DFT results

non-crystalline In-Zn oxide of metal composition In:Zn = 1:5, O atom (bonded to 1 In and 3 Zn; 3.26 Å from the defect) at an O vacancy holding two H (charge +2; as one H on metal and a hydroxyl; the missing O was bonded to 4 Zn; nearest metals Zn at 1.9 Å, Zn at 2.0 Å, Zn at 2.2 Å, Zn at 2.4 Å and Zn at 2.7 Å) | HSE06 on r2SCAN geometries (remark: such values missed their lab check; a learned potential made the glass) | ¹⁷O quadrupole coupling constant (C_Q): 2.36 MHz
(101)-oriented α-cristobalite SiO2 with a single-silanol surface concentration of 4.9 × 10¹⁴ cm⁻², O atom (in C3H11AlNO3; bonded to O and Al; accepting an H bond from O) of the adsorbed product of the step O-AlH2(NMe3)* + O3 → O-AlH(NMe3)(OOOH)* (earlier: AlH3(NMe3) binds at O-H and loses H as H2), coverage 0.61 per nm² | HSE06 ΔSCF on r2SCAN+rVV10 geometries (remark: its lab check passed, but had no case like this; the product may have lower forms; less sure, as electrons probably drifted into a level that the hole pulls down) | O 1s core-level binding energy (CLBE, from the surface's pre-adsorption vacuum level, aligned to one measured peak): 539.01 eV | O 1s core-level shift with respect to the substrate line: 1.06 eV
intermediate of the gas-phase silylation Ti(N(CH3)2)4 + SiH2Cl2 → Ti(N(CH3)2)3(SiHCl2) + HN(CH3)2, singlet, whose only reacting bonds are the old Ti-N and the new H-N | ωB97X-D3(BJ) | S_rel (298 K, 1 bar, separated reactants as zero): -177.6 J/(mol K) | overall charge on the first reactant's atoms by Hirshfeld (stockholder) partitioning: 0.51 e
MoOCl4* on CH3-precovered Si-terminated t-MoSi2(112) (6.5 CH3 per nm²), 1.24 nm² cell | rev-vdW-DF2 (remark: the surface itself rearranges; the layer rearranges into a higher form than its reference, and a lower one may exist; an adsorbed state may be short-lived; the layer has a lower arrangement that the search missed; may include a further rebuilding of the surface) | shortest adsorbate-to-substrate Mo–Si bond distance: 2.40 Å | d_min(Mo_ads-Mo_surf): 2.72 Å | shortest adsorbate-to-substrate Cl–Si bond distance: 2.21 Å | shortest adsorbate-to-substrate O–Si bond distance: 1.67 Å | shortest adsorbate-to-substrate O–Mo bond distance: 2.12 Å | longest Mo-Cl bond length in the adsorbate: 2.58 Å